Calculated properties

| Compound | Case | Method | Remark | Standard Gibbs energy change at 25 °C [kJ/mol] |
|---|---|---|---|---|
| aqueous conversion of [Ti(C5H7O2)2(H2O)2]²⁺ (octahedral, singlet, ligand bound by 4 carbonyl O) to [Ti(C5H7O2)2(H2O)3]²⁺ (capped trigonal prismatic, singlet, ligand bound by 4 carbonyl O) | balanced by liquid water; ligand, in any protonation state: acetylacetonate | r²SCAN-D4/SMD//B3LYP-D4 with no outer waters | not checked against measurements | 14.0 |
| aqueous conversion of [Ce(C3H6NO2)(H2O)7]²⁺ (capped square antiprismatic, doublet, ligand bound by 1 amine N and 1 carboxyl O) to [Ce(C3H6NO2)(H2O)7]²⁺ (dodecahedral, doublet, ligand bound by 1 carboxyl O) | ligand, in any protonation state: L-alaninate | PBE0-D3(BJ)/SMD//B3LYP-D4 with no outer waters | not checked against measurements | 7.5 |
| aqueous conversion of [Zr(C9H6NO)(OH)3(H2O)] (distorted octahedral, singlet, ligand bound by 1 phenolic O and 1 ring N) to [Zr(C9H6NO)(OH)3(H2O)2] (octahedral, singlet, ligand bound by 1 phenolic O) | balanced by liquid water; ligand, in any protonation state: 8-hydroxyquinolinate | r²SCAN-D4/SMD//B3LYP-D4 with no outer waters | not checked against measurements | 27.7 |
| aqueous conversion of [Hg(C2H3O2)2(H2O)2] (distorted seesaw, singlet, ligand bound by 2 carboxyl O) to [Hg(C2H3O2)2(H2O)] (T-shaped, singlet, ligand bound by 2 carboxyl O) | balanced by liquid water; ligand, in any protonation state: acetate | ωB97M-V/SMD//B3LYP-D4 with no outer waters | not checked against measurements | -8.2 |
| the aqueous conversion of [In(C6H4O2)3]³⁻ (distorted octahedral, singlet, ligand bound by 6 phenolic O) to [In(C6H4O2)2(C6H5O2)(OH)]³⁻ (octahedral, singlet, ligand bound by 5 phenolic O, protonated at phenolic O) | balanced by liquid water; ligand, in any protonation state: catecholate | ωB97M-V/SMD//B3LYP-D4 with no outer waters | not checked against measurements | 25.5 |
| aqueous conversion of [Y(C2HO4)(H2O)6]²⁺ (square antiprismatic, singlet, ligand bound by 2 carboxyl O, protonated at carboxyl O) to [Y(C2HO4)(H2O)7]²⁺ (dodecahedral, singlet, ligand bound by 1 carboxyl O, protonated at carboxyl O) | balanced by liquid water; ligand, in any protonation state: oxalate | r²SCAN-D4/SMD//B3LYP-D4 with no outer waters | not checked against measurements | 18.1 |
| the aqueous conversion of [Ru(C3H2O4)2(OH)(H2O)]²⁻ (octahedral, doublet, ligand bound by 4 carboxyl O) to [Ru(C3H2O4)2(OH)(H2O)2]²⁻ (octahedral, doublet, ligand bound by 3 carboxyl O) | balanced by liquid water; ligand, in any protonation state: malonate | ωB97M-V/SMD//B3LYP-D4 with no outer waters | not checked against measurements | 27.7 |
| aqueous conversion of [Ce(SO3)(H2O)7]⁺ (capped square antiprismatic, doublet, ligand bound by 2 O) to [Ce(SO3)(H2O)8]⁺ (tricapped trigonal prismatic, doublet, ligand bound by 1 O) | balanced by liquid water; ligand, in any protonation state: sulfite | r²SCAN-D4/SMD//B3LYP-D4 with no outer waters | not checked against measurements; Ce's f orbital was held fixed, which can move it by several kJ/mol | 10.5 |
| aqueous conversion of [Cd(C6H4O2)2(H2O)2]²⁻ (distorted trigonal bipyramidal, singlet, ligand bound by 3 phenolic O) to [Cd(C6H4O2)2]²⁻ (tetrahedral, singlet, ligand bound by 4 phenolic O) | balanced by liquid water; ligand, in any protonation state: catecholate | LC-ωPBE-D3(BJ)/SMD//B3LYP-D4 with no outer waters | not checked against measurements | -35.3 |
| the aqueous conversion of [Ce(C6H15NO3)(H2O)5]³⁺ (capped square antiprismatic, doublet, ligand bound by 3 alcohol OH and 1 amine N, protonated at coordinated alcohol O ×3) to [Ce(C6H15NO3)(H2O)6]³⁺ (bicapped square antiprismatic, doublet, ligand bound by 3 alcohol OH and 1 amine N, protonated at coordinated alcohol O ×3) | balanced by liquid water; ligand, in any protonation state: triethanolamine | r²SCAN-D4/SMD//B3LYP-D4 with no outer waters | not checked against measurements; Ce's f orbital was held fixed, which can move it by several kJ/mol | 15.6 |
| aqueous conversion of [As(C4H2O6)(OH)3]²⁻ (octahedral, singlet, ligand bound by 2 alcohol O and 1 carboxyl O) to [As(C4H3O6)(OH)4]²⁻ (octahedral, singlet, ligand bound by 1 alcohol O and 1 carboxyl O, protonated at alcohol O) | balanced by liquid water; ligand, in any protonation state: L-tartrate | r²SCAN-D4/SMD//B3LYP-D4 with no outer waters | not checked against measurements | 1.2 |
| the aqueous conversion of [Ba(C6H4O2)(H2O)6] (dodecahedral, singlet, ligand bound by 2 phenolic O) to [Ba(C6H4O2)(H2O)5] (pentagonal bipyramidal, singlet, ligand bound by 2 phenolic O) | balanced by liquid water; ligand, in any protonation state: catecholate | ωB97M-V/SMD//B3LYP-D4 with 12 explicit outer waters and a learned potential's vibrations | not checked against measurements; unsure by about 10 kJ/mol | 17.0 |